[WOCl(OH)$_{3}$(H$_{2}$O)]- (solvent: water), octahedral, doublet by B3LYP-D4/C-PCM with 12 explicit outer waters → W–Cl bond length (avg.) 2.502 Å, mean W=O distance 1.735 Å, mean W–OH bond distance 1.991 Å, average W–O$_{w}$ bond distance 2.360 Å, number of hydrogen bonds accepted from the solute by outer-shell water molecules 4, no. of H-bonds accepted from outer H₂O 8